Calculated properties

Crystal, Space group, System, Functional, Remark, Result
Sn6S2PoTe3, C2/m, +1.5% uniaxial strain along [010], PBEsol, -, mean atomic volume 28.9 Å3/atom
PtZrO4, I4_1md, -, PBEsol, -, lowest zone-centre optic mode frequency (negative when imaginary) 90.57 1/cm
RbMnSb, P4/nmm, -, vdW-DF-C09, -, average electron effective mass 1.47 m_0
PbLa2CaO6, R-3, -, PBEsol, without LO-TO splitting, highest Γ-point phonon frequency 564 1/cm
ordered Al0.625Ga0.375N, C222, -, HSE06+BSE, -, R at 589 nm 16.79 %; n(589 nm) 2.388
LaGeNbO6, P-31c, -, HSE06, -, average electron effective mass 1.13 m_0
RuK2Cl6, P-3m1, -, HSE06, -, maximum site-projected spin moment 1.607 μ_B
Cd2SrAs2, P-3m1, -, r2SCAN, -, bulk elastic modulus 53 GPa